Computed values

hydroxylated monoclinic ZrO$_2$ ($\bar{1}$11) facet with 4.5 μ-OH groups per nm², surface O atom (bonded to 3 Zr, and to Zr of the adsorbate; 0.8 Å below the adsorbate-free surface's top heavy atom) beside intact adsorbed Zr(NMe2)4, adsorbed at a surface density of 0.75 × 10¹⁴ per cm²
functional: PBEsol ΔSCF on r2SCAN+rVV10 geometries
remark: its lab check passed, but had no case like this; a bond of the surface opens
O 1s core-level binding energy (CLBE, from the surface's pre-adsorption vacuum level, aligned to one measured peak): 534.76 eV
O 1s core-level shift with respect to the substrate line: -0.07 eV

hydroxylated monoclinic HfO$_2$ (001) facet with 7.6 μ-OH groups per nm², O atom (bonded to H and C; accepting an H bond from O, donating an H bond to O) of intact adsorbed hexafluoroacetylacetone (enol), adsorbed at a surface density of 0.95 × 10¹⁴ per cm²
functional: PBEsol ΔSCF on r2SCAN+rVV10 geometries
remark: its lab check passed, but had no case like this; at best metastable, as a reacted form is lower
O 1s core-level binding energy (CLBE, from the surface's pre-adsorption vacuum level, aligned to one measured peak): 538.53 eV
O 1s core-level shift with respect to the substrate line: 3.12 eV

OH-terminated anatase TiO$_2$(001) (4.7 terminal OH nm⁻²), surface O atom (bonded to 2 Ti, and to Si of the adsorbate; 0.7 Å below the adsorbate-free surface's top heavy atom) beside intact adsorbed SiHCl3, adsorbed at a surface density of 0.78 × 10¹⁴ per cm²
functional: r2SCAN ΔSCF on r2SCAN+rVV10 geometries
remark: its lab check passed, but had no case like this; the real surface's full reconstruction is left out
O 1s core-level binding energy (CLBE, from the surface's pre-adsorption vacuum level, aligned to one measured peak): 536.84 eV
O 1s core-level shift with respect to the substrate line: 1.18 eV
initial-state part of BE(O 1s) − BE(substrate O 1s): 0.37 eV
O 1s XPS shift due to final-state effects, measured from the substrate's own peak: 0.81 eV

SiO$_2$(101) (α-cristobalite, single SiOH: 4.9 nm⁻²), surface O atom (bonded to Si, and to B of the adsorbate; 0.3 Å below the adsorbate-free surface's top heavy atom) beside the adsorbed product of the step O-H* + B(OEt)3 → O-B(OEt)2* + EtOH, adsorbed at a surface density of 0.61 × 10¹⁴ per cm²
functional: PBEsol ΔSCF on r2SCAN+rVV10 geometries
remark: its lab check passed, but had no case like this; the product may have lower forms
O 1s core-level binding energy (CLBE, from the surface's pre-adsorption vacuum level, aligned to one measured peak): 538.03 eV
O 1s core-level shift with respect to the substrate line: 0.09 eV

bare MgO(100) surface, O atom (bonded to C and Al, and to Mg of the surface) of intact adsorbed AlMe2(OiPr), adsorbed at a surface density of 0.71 × 10¹⁴ per cm²
functional: PBEsol ΔSCF on r2SCAN+rVV10 geometries
remark: its lab check passed, but had no case like this
O 1s core-level binding energy (CLBE, from the surface's pre-adsorption vacuum level, aligned to one measured peak): 535.75 eV
O 1s core-level shift with respect to the substrate line: 1.71 eV

Ir(111) surface with a 1/4 ML (2×2) oxygen overlayer in fcc hollow sites, O atom (bonded to H and Si, and to Ir of the surface; donating an H bond to O) of intact adsorbed SiMe3(OH), adsorbed at a surface density of 0.98 × 10¹⁴ per cm²
functional: PBEsol ΔSCF on r2SCAN+rVV10 geometries
remark: its lab check passed, but had no case like this
O 1s core-level binding energy relative to E$_F$ (calibrated against one experimental peak): 532.15 eV

hydroxyl-terminated wurtzite ZnO(0001) with bridging OH at a surface density of 5.6 nm⁻², O atom (in C2H7O3Sn; bonded to C and Sn) of the adsorbed product of the step O-Sn(OMe)3* + H2O → O-Sn(OH)(OMe)2* + MeOH (earlier: Sn(OMe)4 monomer binds at O-H and loses OMe as MeOH), adsorbed at a surface density of 0.92 × 10¹⁴ per cm²
functional: HSE06 ΔSCF on r2SCAN+rVV10 geometries
remark: its lab check passed, but had no case like this; the slab has an unscreened polarization field; the slab's own field lowers the top's lines by roughly 0.2 eV against the substrate's; the product may have lower forms
O 1s core-level binding energy (CLBE, from the surface's pre-adsorption vacuum level, aligned to one measured peak): 534.24 eV
O 1s core-level shift with respect to the substrate line: 1.13 eV

hydroxyl-terminated α-Al$_2$O$_3$(0001) at a bridging OH coverage of 15.3 nm⁻², O atom (in a molecule with no bond to the surface; bonded to C and Ir; one of 6 alike) of intact adsorbed Ir(acac)3, adsorbed at a surface density of 0.73 × 10¹⁴ per cm²
functional: r2SCAN ΔSCF on r2SCAN+rVV10 geometries
remark: its lab check passed, but had no case like this
O 1s core-level binding energy (CLBE, from the surface's pre-adsorption vacuum level, aligned to one measured peak): 536.51 eV
O 1s core-level shift with respect to the substrate line: 2.27 eV
initial-state part of BE(O 1s) − BE(substrate O 1s): 2.49 eV
O 1s XPS shift due to final-state effects, measured from the substrate's own peak: -0.22 eV

fully oxygen-covered TiN(111), with the O adatoms extending the N sublattice and a third of them carrying H, surface O atom (bonded to 3 Ti; 0.2 Å below the adsorbate-free surface's top heavy atom) beside the adsorbed product of the step O-H* + AlMe3 → O-AlMe2* + CH4, adsorbed at a surface density of 1.08 × 10¹⁴ per cm²
functional: RPBE ΔSCF on r2SCAN+rVV10 geometries
remark: its lab check passed, but had no case like this; an idealized termination; the product may have lower forms
O 1s core-level binding energy relative to E$_F$ (calibrated against one experimental peak): 529.99 eV

amorphous ZrO$_2$ capacitor with TiN(001) electrodes and 5.2 excess O atoms per nm², O atom (bonded to 3 Zr at 2.14 to 2.18 Å; 2.4 Å from the defect's centre; 3.9 Å into the amorphous ZrO2 from the electrode's outer plane) at an O vacancy (1.9 Å into the amorphous ZrO2 from the electrode's outer plane) in a stack
functional: PBEsol ΔSCF on r2SCAN geometries
remark: atoms' shifts narrowly missed their lab check; one small model of the interface; a lower structure may be missing; the oxide's binding energies are probably too high
O 1s BE (vs. E$_F$, calibrated to one measured line): 530.13 eV

hydroxyl-covered hexagonal La$_2$O$_3$(0001) bearing 10.0 OH groups per square nanometer, surface O atom (bonded to H and La, and to Al of the adsorbate; 1.1 Å above the adsorbate-free surface's top heavy atom) beside the adsorbed product of the step O-H* + O-AlMe(OiPr)* → (O)2Al(OiPr)* + CH4 (earlier: AlMe2(OiPr) monomer binds at O-H and loses Me as CH4), adsorbed at a surface density of 0.83 × 10¹⁴ per cm²
functional: HSE06 ΔSCF on r2SCAN+rVV10 geometries
remark: its lab check passed, but had no case like this; one of several forms of this termination; the surface is metastable, as it has a lower form; the product may have lower forms; a little less sure, as it converged slowly
O 1s core-level binding energy (CLBE, from the surface's pre-adsorption vacuum level, aligned to one measured peak): 535.61 eV

OH/H-terminated Si$_{0.5}$Ge$_{0.5}$(100) (OH on Si and H on Ge of each dimer, alternating sides along the row), surface O atom (bonded to H, and to Si of the adsorbate; donating an H bond to O; 0.2 Å above the adsorbate-free surface's top heavy atom) beside reacted SiHMe3 (split into C3H10OSi (with OH from the slab, with no bond to the surface) and H (on Si)), adsorbed at a surface density of 0.82 × 10¹⁴ per cm²
functional: HSE06 ΔSCF on r2SCAN+rVV10 geometries
remark: its lab check passed, but had no case like this; one random arrangement of the alloy; other products may be lower
O 1s core-level binding energy (CLBE, from the surface's pre-adsorption vacuum level, aligned to one measured peak): 535.92 eV